Simulation summary

| compound | system | functional | remark | d_max(He) below the top atom of the target (negative above it) [angstrom] | smallest projectile–W internuclear distance during the collision [angstrom] | highest recoil energy among the slab's tungsten atoms [eV] |
|---|---|---|---|---|---|---|
| bare W(100) | one impact of a neutral 8 eV He atom, incident along the normal, on a line that passes 1.87 Å from W at the top and 1.94 Å from W at the top, slab at 0 K | r²SCAN molecular dynamics | one trajectory, not a mean | 0.19 | 1.36 | 0.39 |